DFT (PBEsol) run on In7AsSb6 [R3m] finished: E_form = -0.08 eV/atom
PET-OMAD-S (machine-learned potential) run on AlGa4P5 [I-4m2] finished: min. optical phonon freq. at Γ (imag. as negative) = 72.30 cm-1, directionally averaged lattice thermal conductivity κ_L at 300 K = 42.48 W m⁻¹ K⁻¹, phonon thermal conductivity perpendicular to the c-axis at 300 K = 48.52 W m⁻¹ K⁻¹, orientation-averaged phonon thermal conductivity at 300 K for isotopically pure material = 43.87 W m⁻¹ K⁻¹